Computed values

[DFT-PBE] cubic PdS₂ (remark: doubtful: the cell is unstable against strain in DFT): elastic constant C11 = 82.51 GPa, elastic constant C12 = 98.78 GPa, elastic constant C44 = 32.39 GPa
[PET-MAD-S 1.6 (machine-learned potential)] Ga₃SbN₄ (space group P3m1, trigonal): elastic constant C11 = 273.9 GPa, elastic constant C12 = 94.96 GPa, elastic constant C13 = 39.26 GPa, elastic constant C33 = 203.7 GPa, elastic constant C44 = -53.78 GPa